{"compound": "Ga3P2As", "space_group": "P3m1", "system": "+1.5% shear strain between [11-20] and [0001]", "method": "DFT-PBEsol", "mean nearest-neighbour distance [angstrom]": 2.366, "shortest center-to-vertex distance in the Ga coordination polyhedron [angstrom]": 2.351, "longest Ga–X distance (X = first-shell neighbor) [angstrom]": 2.446}